Calculated properties

Cu5In [P-62m] by vdW-DF3-opt1 → volume per atom 12.8 Å³/atom
CaCu2SiO4 [I-42m] by HSE (remark: doubtful: it relaxed to a cell whose proportions differ from the given one's by over 8%; without LO-TO splitting) → maximum zone-center phonon frequency (no LO-TO splitting) 883 cm^-1
Mg2Mn2S3Te [Pm] by LDA → volume per atom 18.8 Å³/atom
C2N2Nb3Ta [P-6m2] by GGA-PBEsol → density of electronic states g(E) within roughly 0.2 eV on either side of the Fermi level 0.404 states/eV per atom, isotropic shear modulus μ (Hill approximation) 169.1 GPa, VRH Young's modulus 433.2 GPa, elastic constant C11 589.9 GPa, elastic constant C12 203.7 GPa, elastic constant C13 185.2 GPa
Cl2SZn2 [P-3m1] by SevenNet-0+D3(BJ) (machine-learned potential) (remark: without LO-TO splitting) → maximum zone-center phonon frequency (no LO-TO splitting) 259 cm^-1
Ga2AlBN4 [P-42m] by HSE → calculated bandgap energy 4.28 eV
AgGaZn2 [R3m] by HSE → volume per atom 16.5 Å³/atom
O4PRb2Tl [Imm2] by HSE06+BSE → electron–hole binding energy of the lowest direct excitonic state 1.013 eV, excitation energy of the lowest-lying bright excitonic state 4.182 eV, 589 nm refractive index with excitonic contributions included 1.916